First-principles data

aluminium nitride (AlN), Mg(Al)-Sc(Al) complex, charge 0, spin 1/2, about Cs symmetry, nucleus: N with 4 Al at 1.89 Å, 2.9 Å from the atom with the most spin, mean of 2 alike | DFT-HSE06 | ¹⁴N HFC principal value Aii (lowest in magnitude): -0.45 MHz | ¹⁴N principal hyperfine coupling constant (middle by magnitude): -0.48 MHz | largest-magnitude principal value of the ¹⁴N hyperfine tensor: 8.87 MHz | core spin-polarisation contribution to the ¹⁴N Fermi contact term: -2.99 MHz
c-boron nitride, Si(B)-H(i) complex, charge +1, spin 1/2, about C3v symmetry, nucleus: N with 3 B at 1.56 to 1.59 Å and 1 Si at 1.70 Å, 1.97 Å from the atom with the most spin, mean of 3 alike | DFT-HSE06 (remark: this charge is never the stable one) | ¹⁴N HFC principal value Aii (lowest in magnitude): 11.2 MHz | ¹⁴N principal hyperfine coupling constant (middle by magnitude): 11.4 MHz | largest-magnitude principal value of the ¹⁴N hyperfine tensor: 21.6 MHz | core spin-polarisation contribution to the ¹⁴N Fermi contact term: -2.83 MHz
gallium mononitride (GaN), Mn(Ga)-V(N) complex, charge +3, spin 2, about Cs symmetry, nucleus: N with 1 Mn at 1.91 Å and 3 Ga at 1.97 to 1.99 Å, 1.91 Å from the atom with the most spin | DFT-HSE06 | ¹⁴N HFC principal value Aii (lowest in magnitude): -1.14 MHz | ¹⁴N principal hyperfine coupling constant (middle by magnitude): -1.53 MHz | largest-magnitude principal value of the ¹⁴N hyperfine tensor: -6.60 MHz | core spin-polarisation contribution to the ¹⁴N Fermi contact term: 1.27 MHz